Calculated properties

AsBa3P2 (P-62m, no. 189) by r2SCAN+rVV10 -> enthalpy of formation -1.25 eV/atom
Cl10Mn3Rb4 (I4/mmm, no. 139) by r2SCAN+U+rVV10 -> enthalpy of formation -1.98 eV/atom